DFT results

We ran RPBE on a Mg monomer on Al(100) (remark: the same calculation in r2SCAN+rVV10 missed its lab check on metal adatoms) and found that its energy of adsorption from the free atom (negative for stable adsorption) is -1.095 eV.